Q: What does DFT-LDA give for PbHfAlNaO6 in R3?
A: The energy of mixing from NaAlPb2O6 and NaAlHf2O6 in the R3 structure is 8.697 meV/atom.